At the r2SCAN on r2SCAN+rVV10 geometries level, a free-standing ZrO2 slab (parent phase: tetragonal P42/nmc, orientation: (112), cation layers: 8) (indexed on a 3.6 × 3.6 × 5.2 Å cell, with 3 HF taken up on each face per 37 Å² cell) (remark: not checked against measurements; it may have no barrier to the lower form; only metastable) shows a surface energy γ (mean of both faces, relative to the crystal and free HF at 0 K) of -1.06 J m-2, an E_rel w.r.t. monoclinic P21/c bulk and HF(g) at 0 K of -227.5 meV per cation and an adsorption energy per HF relative to the bare film (negative if favorable) of -2.137 eV.